DFT results

Formula, Space group, Method, Remark, Volume [Å³ per atom]
Cd₂HgSSeTe, "C2, #5", PBEsol, doubtful: it relaxed to a cell whose proportions differ from the given one's by over 8%, 29.1
C₂GeNb₄Si, "P6̄m2, #187", r2SCAN+D3(BJ), -, 14.0